DFT results

r2SCAN meta-GGA run on Cs2I3O8(IO3) (P63), (11-20) surface finished: ionization potential = 6.76 eV